compound, symmetry, functional, λ
Pd₂PbBi₄, "I4/mmm, no. 139", linear response in PBEsol, 0.95
Nd₈Th, "I4/mmm, no. 139", linear response in r²SCAN, 1.00